Calculated properties

Compound; Space group; System; Theory; Remark; Result
interstitial W in amorphous SiO₂; -; charge state 0, averaged over the lowest-energy site in each cell; r²SCAN; "this method missed its lab check; a learned potential made the glass"; distance from W to its nearest atom 1.81 Å
bixbyite indium(III) oxide; Ia3̄, No. 206; iridium on the indium site, charge +1, spin 1/2, on the In site with 6 O at a mean 2.18 Å, about Ci symmetry; PBEsol on HSE06 geometries; -; "net spin on all the In atoms 0.03 electrons; net spin on all the Ir atoms 0.62 electrons; net spin on all the O atoms 0.35 electrons"
the reaction HCOOH* → HCO* + OH* on Mo(110) precovered with 2.3 acac per nm²; -; 1.75 nm² cell, acac: acetylacetonate; harmonic transition-state theory on r2SCAN+rVV10//rev-vdW-DF2; "the same calculation in rev-vdW-DF2 missed its lab check on clean surfaces' barriers; the layer has a lower arrangement that the search missed"; "log10 of the forward rate constant in s⁻¹ (200 °C) 6.7; log10 of the forward rate constant in s⁻¹ (300 °C) 7.8; log10 of the forward rate constant in s⁻¹ (400 °C) 8.6"
Si₂H₆_ads + F_ads → SiH₃SiH₂_ads + HF_ads on the Si-terminated tetragonal MoSi₂(112) surface pre-covered by 14.5 fluorine atoms per square nanometre; -; simulation cell of 1.24 nm² in the surface plane; harmonic transition-state theory on optB88-vdW//rev-vdW-DF2; "the same calculation in rev-vdW-DF2 missed its lab check on clean surfaces' barriers; the surface itself rearranges; the layer rearranges into a lower form than its reference; the layer has a lower arrangement that the search missed; the barrier may be too high, as the path starts above the reactants' lowest state; the layer rearranges into a higher form than its reference, and a lower one may exist; may include a further rebuilding of the surface"; "log10 of the forward rate constant in s⁻¹ (200 °C, per site at unit coverages) -18.2; log10 of the forward rate constant in s⁻¹ (300 °C, per site at unit coverages) -12.9; log10 of the forward rate constant in s⁻¹ (400 °C, per site at unit coverages) -9.1"
zinc(II) oxide; -; technetium on the zinc site, charge +3, spin 1, about C3v symmetry, nucleus: Tc with 5 O at 1.83 to 2.11 Å, part of the defect and with the most spin; r2SCAN on HSE06 geometries; "transition-metal guests' couplings missed their lab check; the orbital term is left out, and may be large"; "isotropic ⁹⁹Tc hyperfine coupling a -315 MHz; axial ⁹⁹Tc hyperfine coupling b (A∥ = a + 2b) 57.0 MHz"
monoclinic zirconium dioxide; -; defect pair of lanthanum on the zirconium site and gallium on the zirconium site, charge -1, spin 1/2, about C1 symmetry, nucleus: Zr with 7 O at 2.03 to 2.37 Å, 2.14 Å from the atom with the most spin; r2SCAN on HSE06 geometries; this charge is never the stable one; "quadrupole coupling eQVzz/h of ⁹¹Zr -39.8 MHz; net spin on the atom (in its Voronoi cell) -0.017 electrons"
interstitial O defect in the near-interface region of an amorphous Al₂O₃/bixbyite In₂O₃(001) stack; -; d = 2.7 Å from interface 2 (a-Al₂O₃ side), Al_1In_1O_1 neighbour shell at q = +2, Al_2In_2 at q = -2; TASK; "one site in one model; a metastable level in HSE06; includes a wider rearrangement of the stack; the defect moves or rebonds away from this site; not converged with the cell's size; its depth differs with its charge; the same calculation in HSE06 missed its lab check"; transition level above valence band of bixbyite In2O3 (-1/-2) 2.52 eV
o-hafnia; Pca2₁, No. 29; scandium on the hafnium site, net spin moment: 2 μB for charge +1, 1 μB for charge 0; HISS; "the same atoms are lower as another defect; such values missed their lab check"; emission width at 0 K (electron capture at charge +1) 0.55 eV
interstitial Sn in amorphous TaB₂; -; seeded in the largest open-volume sites and relaxed, site-averaged; r²SCAN; a learned potential made the glass; "Bader charge of Sn (at rest) 0.33 e; Bader volume of Sn (at rest) 16.8 Å³; magnetic moment of Sn (at rest) 0 μB; distance from Sn to its nearest atom (at rest) 2.30 Å"
a-SiO₂ surface, OH coverage 4.1 nm⁻²; -; "etch step (*O)SiF3 + HF(g) + H2O(g) → *OH + H2O(g) + SiF4(g) (HF breaking the last Si-O back bond, with H2O as the proton's relay; once the site has reacted with 2 HF), Si site with initial d(Si–F) = 1.57, 1.57, 1.57 Å and d(Si–O) = 1.59 Å, 1.45 nm² supercell"; rev-vdW-DF2//r2SCAN+rVV10; "r2SCAN+rVV10 missed its lab check on barriers; one patch of a glass that a learned potential made; one site of one small amorphous model; the surface is metastable, as it has a lower form"; reverse barrier (from the adsorbed products) 0.18 eV
InGaZnO₄ in a low-density amorphous state at 5.53 g/cm³; -; "In atom (neighbours O at 2.03, 2.05, 2.22, 2.26, 2.27 and 2.60 Å; nearest metal Zn at 3.13 Å; 4.59 Å from the defect) at an O vacancy holding one H (charge 0; as H on metal; the missing O was bonded to 2 In and 1 Ga; nearest metals In at 1.7 Å, In at 2.1 Å, Ga at 2.9 Å, Zn at 3.0 Å and Ga at 3.1 Å)"; r²SCAN; "a learned potential made the glass; it may ionize in a larger cell; this form is never the stable one in HSE06"; "net s spin on the atom (in its PAW sphere) 0.003 electrons; net p spin on the atom (in its PAW sphere) 0.000 electrons; net d spin on the atom (in its PAW sphere) 0.000 electrons"
V_O–N complex near the o-Hf₀.₅Zr₀.₅O₂(100)/a-SiO₂ interface; -; 0.7 Å from interface 1, on the orthorhombic Hf₀.₅Zr₀.₅O₂ side; r²SCAN; "one site in one model; a metastable level in HSE06; the defect moves or rebonds away from this site; includes a wider rearrangement of the stack; the same calculation in HSE06 missed its lab check"; transition level above valence band of orthorhombic Hf0.5Zr0.5O2 (+3/+2) 1.60 eV
pristine GaN(101̄0); -; "C atom (in C4H10AlO; bonded to 3 H and Al) of reacted AlMe2(OiPr) (split into C4H10AlO (on Ga and N) and CH3 (on Ga)), θ = 1.01 nm⁻²"; r2SCAN on r2SCAN+rVV10 geometries; other products may be lower; "Bader charge of C (ground state) -0.66 e; Bader charge of C (with the core hole, counting its charge) -1.37 e; adsorbate's gain of Bader electrons with the core hole (which overstates the charge transfer) 0.19"
boron nitride; -; B PKA, hexagonal BN structure, bonded to 3 N, 192-atom cell at 0 K, at r2SCAN+rVV10's lattice, kicked about 3° off [11-20], 33° from pointing at a bonded neighbour, on a line that passes 0.1 Å from the B atom 2.5 Å ahead, one trajectory after a recoil of 81 eV; r2SCAN molecular dynamics; -; potential energy over the perfect crystal's (at 257.54 fs) 22.10 eV
boron arsenide; F4̄3m, No. 216; Be_i at the 30° B-core Shockley partial, Burgers vector 1/6⟨112⟩, line along ⟨110⟩, glide plane (111), core structure: glide set, with its core atoms paired along the line, one defect per 13.5 Å of line; r²SCAN; "this method missed its lab check in Si; the clean dislocation would itself be charged"; binding energy to the dislocation (positive if they attract, Fermi level at mid-gap, charge 0 at the core and +2 in the bulk) 2.77 eV
amorphous Ga₂O₃ (a-Ga₂O₃); -; "O atom (bonded to 3 Ga; 3.87 Å from the defect) at an O vacancy (charge +2; the missing O was bonded to 3 Ga; nearest metals Ga at 2.1 Å, Ga at 2.2 Å, Ga at 3.0 Å, Ga at 3.1 Å and Ga at 3.3 Å)"; HSE06 on r2SCAN geometries; "such values missed their lab check; a learned potential made the glass"; quadrupole coupling C_Q of ¹⁷O 6.09 MHz